## WMo3S6Te2 in P-6m2, neutral Mo interstitial, 36-atom cell
rVV10 results
remark: doubtful: the moment doesn't fit the electron count, so bands are partly filled on this k-mesh
total spin moment per cell: 0.508 μB
highest spin moment of any atom: 0.136 μB

## Ba2MgCu3As4 in P-4m2, neutral interstitial carbon, 30-site supercell
DFT (r2SCAN) results
largest atomic shift in the host crystal: 0.605 Å

## Ba5Sb4 in P21/c, substitutional lead on the antimony site (7-fold site), 1/16 substitution
DSH results
remark: doubtful: differences from other cells or methods may come from unequal k-meshes, smearings or other settings
highest spin moment of any atom: 0.213 μB

## GaAsO4 in C2221, (110)-oriented surface, film thickness 5.0 Å
PBEsol+D3(BJ) results
remark: doubtful: it includes the strain energy of another functional's geometry
E_surf: 0.55 J/m²

## Sr2GeN2 in Cmce, (110) surface, 9.7 Å film
N12-SX results
ionization potential: 2.75 eV

## Zr4AsN2S in P-6m2, neutral sulfur interstitial, relative to the pure elements, supercell of 32 atoms
r2SCAN+SOC results
remark: doubtful: it includes the strain energy of another functional's geometry
E_form: 3.81 eV

## ScIn2N3 in Immm, (010)-oriented surface, film thickness 11.6 Å
hybrid DFT (HSE06) results
avg. NN distance rNN: 2.264 Å
slab thickness d between the centres of the outermost atoms: 9.249 Å
smallest interatomic separation: 2.183 Å

## Pd2AgGa, (110) film, around 8 Å in thickness
DFT (LDA) results
DOS near EF (about ±0.2 eV): 0.340 states/eV per atom

## CrCo7Rh in Imm2
DFT (PBEsol) results
remark: doubtful
net magnetization: 0.82 μB per atom

## Y4InS2 in P21/m, neutral Y interstitial, 28-atom cell
HISS results
DOS near EF (about ±0.4 eV): 0.464 states/eV per atom

## Ag2CrGaF8 in Cmmm, neutral F vacancy (next to 1 Cr), 24-atom cell
r2SCAN+rVV10 results
total spin moment per cell: 7 μB
highest spin moment of any atom: 3.132 μB

## K3OBr in P4/mbm, (100) surface, 14.5 Å film
DFT (LDA) results
conduction band minimum below the vacuum level: 1.31 eV

## Cs2BaCd2O4 in C2/m, (010) surface, 7.9 Å film
DFT (r2SCAN) results
ionization potential: 3.66 eV

## Zr2PdGa in P4/mmm, (110)-oriented surface, film thickness 4.3 Å
DFT (r2SCAN) results
DOS near EF (about ±0.2 eV): 1.381 states/eV per atom

## RuIrO4 in Cmmm, neutral iridium vacancy, 24-site supercell
PBEsol+DMFT results
maximum long-time d-shell magnetic moment in the paramagnetic phase: 0.580 μB
max. d-shell μ_inst: 1.705 μB

## Hf2Co12Si7 in P-6, neutral Hf vacancy (18-fold site), 42-atom cell
DFT (r2SCAN) results
remark: doubtful: the cells may be in different spin or electronic states, so their differences needn't come from the stated change
mean outward relaxation of the nearest neighbours around the defect: -0.014 Å
largest atomic shift in the host crystal: 0.141 Å

## La2Pt3SnSi4 in C222, substitutional lead on the silicon site (site 2 of 3), 1/12 substitution
AM05 results
remark: doubtful: it includes the strain energy of another functional's geometry
substitutional energy: 2.49 eV

## LaRhPtAl2 in P4/nmm
PET-MAD-S 1.6 (machine-learned potential) results
cell volume per atom: 19.2 A^3/atom

## GaAlSe3, neutral Al-on-Ga antisite in a sheet, 30-atom cell, from the pure elements
PET-OMat-S (machine-learned potential) results
E_form: -0.66 eV

## HfNi4P2 in P42/mnm, (001)-oriented surface, film thickness 8.8 Å
vdW-DF3-opt1 results
work function Φ: 4.78 eV

## RbK2SnSb3 in Cm, (010)-oriented surface, film thickness 6.5 Å
DFT (LDA) results
remark: doubtful: it includes the strain energy of another functional's geometry
E_surf: 0.41 J/m²

## InGa4P5 in R3m
DFT (PBEsol) results
remark: without LO-TO splitting
highest phonon wavenumber at q = 0 (without LO–TO splitting): 381 cm^-1

## HfNb2C3 in P-3m1, (10-10) surface, 5.5 Å film
DFT (PBEsol) results
E_surf: 3.94 J/m²

## V5Al in Cmmm, (100) surface, 4.3 Å film
HSE12s results
work function Φ: 4.80 eV

## Ti2WSi2 in P4/mbm, (100) surface, 9.7 Å film
vdW-DF-cx results
DOS near EF (about ±0.2 eV): 0.765 states/eV per atom

## MnCoPtAl in F-43m, neutral aluminum vacancy, relative to the pure elements, supercell of 32 atoms
N12 results
remark: doubtful: it includes the strain energy of another functional's geometry
E_form: 3.63 eV

## AgCuCdSnSe4 in I-4
hybrid DFT (HSE06) results
theoretical widest gap in the density of states around EF: 0.698 eV
theoretical energy separation between the highest filled and lowest empty states: 0.698 eV

## LaPt2Ni in C2/m
DFT (r2SCAN) results
DOS near EF (about ±0.4 eV): 0.657 states/eV per atom
spin polarization near EF: -18.50 %
highest spin moment of any atom: 0.527 μB

## BaAgBiTe3 in P21/m, substitutional selenium on the tellurium site (6-fold site), 8.33% Se-doped
DD-RSH-CAM results
theoretical widest gap in the density of states around EF: 1.565 eV
theoretical energy separation between the highest filled and lowest empty states: 1.565 eV

## PdAu2 in R-3m, (10-11) surface, 13.5 Å film
DFT (PBEsol) results
E_surf: 1.53 J/m²

## Rb2MgFeH6 in P-3m1
DFT (PBEsol) results
heat of formation: -0.29 eV atom⁻¹

## β-GaN, substitutional arsenic on the gallium site, 1/16 substitution
HISS results
theoretical widest gap in the density of states around EF: 2.165 eV
theoretical energy separation between the highest filled and lowest empty states: 1.758 eV
experiment: undoped GaN (zincblende, F-43m): band gap 3.27 eV (direct)